Crystal	Symmetry	Theory	Result
As1 K2 Na1	F$\bar{4}$3m, no. 216	MS2	theoretical minimum direct band gap 1.032 eV
ordered Ta$_{0.5}$Nb$_{0.5}$Ni	P4/mmm, no. 123	PET-OMat-S (machine-learned potential)	heat of formation -0.15 eV per atom
Al2 Cd2 Se3 Te2	P$\bar{3}$m1, no. 164	LDA+U	effective mass of electrons 0.29 m₀
Lu1 O4 Sb1	I4$_1$/a, no. 88	MACE-MPA-0 (machine-learned potential)	lowest ω$_{opt}$(Γ) (< 0 if imaginary) 49.58 1/cm